Calculated properties

tetragonal GeSb$_{2}$S$_{4}$ in I$\bar{4}$m2 by PBEsol (remark: doubtful: it includes the strain energy of another functional's geometry) => formation energy per atom -0.2 eV/atom
monoclinic SiO$_{2}$ in Cc by PBEsol => shortest Si–neighbor distance in the first coordination shell 1.612 Å, maximum distance from Si to its first-shell neighbors 1.621 Å